Computed values

Calculations on Y2MnS4 (Fd-3m) with PBEsol+DMFT yield a largest long-lived d-shell local moment in the paramagnetic state of 4.745 μ_B and a max. instantaneous d moment of 4.772 μ_B.

With PBEsol+DMFT, we obtain for RbPbRhF6 (F-43m) a largest long-lived d-shell local moment in the paramagnetic state of 0.016 μ_B and a max. instantaneous d moment of 0.814 μ_B.